With r2SCAN ΔSCF on HSE06 geometries, we obtain for a Si atom (bonded to 4 O at 1.61 to 1.63 Å; 0.4 Å into the amorphous SiO2 from the interface) in a stack of SiO₂/Si(110) stack (structure 2) (remark: atoms' shifts narrowly missed their lab check; one small model of the interface; the frozen core made Si's shifts 12% too large in test molecules; includes this model's interface dipole) a core-level Si 2p binding-energy shift (relative to the mean line inside the Si) of 3.75 eV.